Calculated properties

Formula, Space group, Functional, Result
PtYP, P6_3/mmc, r2SCAN, volume per atom 19.0 Å³/atom
CrV2Te2Se4, Pc, r2SCAN+rVV10, density of states at the Fermi level 0.23 per eV per atom